formula & space group & case & theory & Q_N (Bader, single atom at r = 1.1 Å from the defect centre) [e] & Q_N (Bader, single atom at r = 1.5 Å from the defect centre) [e] & Q_Al (Bader, single atom at r = 2.4 Å from the defect centre) [e] & Q_Al (Bader, single atom at r = 2.5 Å from the defect centre) [e] & N Bader charge averaged over 2 atoms located 2.5 Å from the center of the defect [e] & Q_Al (Bader, single atom at r = 3.0 Å from the defect centre) [e] \\
\hline
wurtzite AlN & #186 & Y-N pair (Y$_{\mathrm{Al}}$–N$_{\mathrm{i}}$), net charge -1 e & r2SCAN & -1.50 & -1.50 & 2.42 & 2.39 & -2.29 & 2.39 \\